Calculated properties

amorphous 1:1:4 indium-gallium-zinc oxide, O atom (of a hydroxyl; neighbours Zn at 1.94 Å (which has 4 O), In at 2.06 Å (3 O); H at 1.015 Å; 1.01 Å from the defect) at interstitial H (charge -1; as a hydroxyl; nearest metals Zn at 2.2 Å, Zn at 2.3 Å, In at 2.5 Å, Zn at 2.7 Å and Zn at 2.9 Å) by r2SCAN ΔSCF (remark: a learned potential made the glass; metals trap two of the electrons, and in HSE06 such forms are almost never as stable as charge +1; includes a lasting rearrangement of the glass; without the cell's charged background, about 0.2 eV higher per unit of positive charge) -> EB(O 1s) − ⟨EB(O 1s, defect-free film)⟩ 0.51 eV
RhF₆/Al(CH₃)₃ thermal ALD of RhAl (RhF₆ dosed first) on Al/Rh-terminated RhAl(110), doses: 10 Pa for 2 s then 100 Pa for 10 s, with 5 s purges by a mean-field microkinetic model on optB88-vdW//rev-vdW-DF2 (worse than guessing on published processes) (remark: this model missed its lab check; saturation is unsure, as dense layers rebuild the surface; no growth of RhAl, with solid C favoured; that may be false, as this functional puts deposition too far uphill; not yet steady) -> net Al loading per cycle at T = 100 °C 0.00 atoms/nm², net Rh loading per cycle at T = 100 °C 0.098 atoms/nm²
Ir(111) with adsorbed C₂H₂ by RPBE//rev-vdW-DF2 (remark: the same calculation in rev-vdW-DF2 missed its lab check on binding energies) -> ΔG of adsorption at 200 °C and a pressure of 10 Pa, harmonic adsorbate model -1.03 eV, ΔG of adsorption at 300 °C and a pressure of 10 Pa, harmonic adsorbate model -0.77 eV, ΔG of adsorption at 400 °C and a pressure of 10 Pa, harmonic adsorbate model -0.51 eV
α-cristobalite SiO2(101) with 4.9 single silanols per nm², reaction O-SiMe3* + NH2 → O-SiMe2(CH2)* + NH3 (hydrogen abstraction by a radical; following O-H* + SiMe3(NMe2) → O-SiMe3* + HNMe2; the grafted Si is bonded to one O of the surface), 1.63 nm² cell by r2SCAN+rVV10 (remark: not checked against measurements) -> pre-reaction adsorption energy, negative when bound -0.50 eV, reaction energy from separated reactants to separated products -0.36 eV, energy change from separated reactants to products still adsorbed on the surface -0.52 eV, energy of desorption of the gaseous product 0.16 eV
In₃Pd₂ [P3̄m1, No. 164] by r2SCAN + spin-orbit coupling (remark: not checked against measurements) -> resistivity–mean free path product for transport along a, constant-λ approximation 13.3 ×10⁻¹⁶ Ω m², resistivity–mean free path product for transport along c, constant-λ approximation 19.6 ×10⁻¹⁶ Ω m², direction-averaged ρ₀λ product (constant mean free path approximation) 14.9 ×10⁻¹⁶ Ω m²
the gas-phase dissociative electron attachment e⁻ + GaO → Ga⁻ + O by CCSD(T)//ωB97X-D3(BJ) (remark: not checked against measurements; an atom's spin-orbit lowering may be too small) -> 0 K thermochemical limit for the reaction 3.88 eV
gas-phase dissociative ionization e⁻ + V(iPr)Cl3 → V(iPr)Cl2⁺ + Cl + 2 e⁻ by B2GP-PLYP-D3(BJ)//ωB97X-D3(BJ) (remark: not checked against measurements; spin-contaminated) -> 0 K thermochemical limit for the reaction 11.38 eV
Ge [Fd-3m], ordered alloy with B on 1 of 16 Ge sites, neutral Ge15B cell of symmetry F-43m by RPBE -> average cell edge a reduced to the host unit cell 5.688 Å
amorphous Ga-Zn oxide (Ga:Zn = 1:5), O atom (neighbours Zn at 1.85 Å (which has 3 O), Zn at 1.89 Å (4 O), Zn at 1.89 Å (4 O); 3.14 Å from the defect) at interstitial H (charge 0; as H on metal; nearest metals Zn at 1.7 Å, Zn at 1.8 Å, Zn at 3.1 Å, Zn at 3.3 Å and Ga at 3.3 Å) by r2SCAN (remark: a learned potential made the glass; the structure isn't a minimum in HSE06; this form is never the stable one in HSE06) -> site-projected s spin magnetisation (PAW sphere) 0.002 electrons, p-electron spin moment of the atom within its PAW sphere 0.069 electrons
GaN with 33.3% cation-site Sc doping in the layered-hexagonal (h-BN-type) phase, layers held planar, in-plane lattice fixed to that of wurtzite (0001) at -3% biaxial strain, one Ga₃₂Sc₁₆N₄₈ special quasirandom structure by r2SCAN+rVV10 (remark: not checked against measurements) -> a-axis length 3.200 Å, lattice parameter c 5.607 Å
(0001) surface of β-Si₃N₄ with 6.0 OH and 6.0 NH groups per square nanometre, reaction BuSH → SBu* + H* (by S-H scission, opening one of the surface's Si-N bonds; BuSH = butanethiol), cell footprint 1.50 nm², gas pressure set to 10 Pa by transition-state theory on ωB97M-V//r2SCAN+rVV10 (remark: r2SCAN+rVV10 missed its lab check on sticking probabilities; a higher saddle may lie on the way; a lower path may exist; the slab has a lower form; with estimated vibrations) -> lg(k/s⁻¹) for the reaction starting from the adsorbed state, 250 °C -12.9
2H-WSe2 (P63/mmc) with Ta on 2% of the W sites (3.2×10²⁰ cm⁻³), bulk layered crystal, periodic array of neutral dopants, at the undoped r2SCAN+rVV10 lattice, no spin-orbit coupling by r2SCAN on r2SCAN+rVV10 geometries (remark: not checked against measurements; the sampled k-points may miss some valleys) -> E_VBM − EF of the pure host at equal hole concentration with a homogeneous compensating background charge 0.199 eV
4H-silicon carbide [P6₃mc, No. 186], hydrogen interstitial next to oxygen substituting for carbon, 4H polytype, charge +1, on the C site with 4 Si at 1.88 to 1.90 Å, atom: O with 3 Si at 1.76 to 1.97 Å, part of the defect by HSE06 ΔSCF on r2SCAN geometries (remark: such values missed their lab check) -> ΔEB(O 1s) relative to O_C (q = +2) -1.31 eV
the reaction SiH2N(C(CH3)(NCH3))(CH3)* → SiHN(C(CH3)(NCH3))(CH3)* + H* on Ru(0001) by RPBE//rev-vdW-DF2 (remark: not checked against measurements) -> reaction energy with each species adsorbed separately -0.13 eV
bare (111)-oriented Cu₂O surface, ordered monolayer of the alcohol C10H5F17O (R-OH → RO* + H*, R = 1H,1H,2H,2H-perfluorodecyl, H* on a surface anion), surface density 3.23 molecules per nm², 1 in each cell by rev-vdW-DF2 (remark: this kind of calculation missed its lab check; such tilts were far too large; a non-stoichiometric surface may be more stable; protons moved, so the layer isn't quite the equation's product; includes a rearrangement of the surface) -> tilt angle of the tails relative to the surface normal 41 degrees
gas-phase dissociative ionization e⁻ + PbMe2 → PbMe + CH3⁺ + 2 e⁻ by B2GP-PLYP-D3(BJ)//ωB97X-D3(BJ) (remark: not checked against measurements) -> 0 K thermochemical limit for the reaction 11.61 eV
the reaction H2* + Cl* → HCl* + H* on Si-terminated TaSi2(10-12) by rev-vdW-DF2 (remark: not checked against measurements) -> reaction energy with each species adsorbed separately 0.80 eV
clean (110) surface of molybdenum, surface Mo atom (bonded to 10 Mo, and to O and S of the adsorbate; 0.1 Å above the adsorbate-free surface's top heavy atom) beside reacted MeSO3H (split into CH3OS (on Mo), O (on Mo) and OH (on Mo)), areal coverage of 0.89 per square nanometer by RPBE ΔSCF on r2SCAN+rVV10 geometries (remark: its lab check passed, but had no case like this; other products may be lower) -> Mo 3d5/2 XPS peak position on a Fermi-referenced binding-energy scale calibrated with one measured line 227.91 eV, molybdenum 3d5/2 core-electron binding energy shift (ΔCEBE) from the same level in the substrate 0.02 eV
InAs (F-43m) with C replacing 3.12% of the As atoms (5.6×10²⁰ cm⁻³), regular array of uncharged dopant atoms, r2SCAN+rVV10-optimized cell of the undoped host, spin-orbit effects omitted by r2SCAN (remark: the same calculation in HSE06 missed its lab check) -> theoretical Eg(doped) − Eg(undoped), taken between host-like band edges -0.086 eV
a-ZrO₂-coated a-SiO₂, mean line of the regular O atoms inside the amorphous SiO2 in a stack by PBEsol ΔSCF on HSE06 geometries (remark: one small model of the interface; includes this model's interface dipole) -> O 1s BE vs. amorphous ZrO₂ VBM (calibrated to one measured line) 530.33 eV
bare Ru(0001) vs. methylated a-SiO₂ as a SiOCH model (2.8 nm⁻² Si-CH₃, 1.4 nm⁻² OH), initial uptake of (2,4-dimethylpentadienyl)(ethylcyclopentadienyl)ruthenium after the inhibitor (dimethylamino)trimethylsilane (100 Pa; a layer with a one-molecule gap in each cell wherever it stays, which leaves SiOCH with none), 10 Pa precursor partial pressure by transition-state theory on r2SCAN+rVV10 (no better than guessing on published processes) (remark: this method missed its lab check on sticking probabilities; first steps on ideal surfaces, not a film's selectivity; one patch of a glass that a learned potential made; the limits are for a further step that takes 1 s or no time; the slab may have a lower form; this approach missed its lab check on selectivity; uptake on Ru(0001) may be too high; uptake on SiOCH may be too low) -> lower limit of the common logarithm of the Ru(0001)-to-SiOCH uptake-rate ratio at 150 °C 11.2, upper end of the range of log10(rate on Ru(0001) / rate on SiOCH) for uptake at 150 °C 12.7
amorphous InGaZnO4, Zn atom (neighbours O at 1.96, 2.00 and 2.03 Å; H at 1.57 Å; nearest metal Zn at 2.72 Å; 1.57 Å from the defect) at an O vacancy holding one H (charge +1; as H on metal; the missing O was bonded to 1 In, 1 Ga and 2 Zn; nearest metals Ga at 2.0 Å, Zn at 2.2 Å, Zn at 2.4 Å, In at 3.0 Å and Ga at 3.1 Å) by r2SCAN (remark: not checked against measurements; a learned potential made the glass; without the cell's charged background, about 0.2 eV higher per unit of positive charge; with the core hole its sign may differ) -> Zn 1s BE shift (initial state only) vs. mean Zn BE of the defect-free film 0.47 eV, Zn 1s binding energy shift in the initial-state approximation, relative to the same atom without the defect 0.02 eV
intermediate in the aqueous cleavage of the Si-Si bond of SiH(SiH3)(OH)-SiH3 (a cluster model of silicon) by HF, 3 further explicit waters, etchant at 1 mol/L, associative path; at this point: adduct by ωB97M-V/SMD//B3LYP-D4 -> Si–Si(leaving group) Wiberg bond index 0.96, IAO atomic charge at the Si centre 0.73 e, IAO partial charge of the leaving silicon atom 0.35 e, Wiberg bond index of the newly formed Si–F bond 0.30
gas-phase reaction Al(C2H5)2(dmap) → Al(C2H5)(dmap) + C2H5, dmap: 1-dimethylamino-2-propoxide by a collision-limit estimate on ωB97M(2)//PBE0-D3(BJ) with Lindemann falloff (remark: not checked against measurements) -> decadic logarithm of the maximum rate coefficient in s⁻¹ at 300 °C in 100 Pa of N₂ -11.1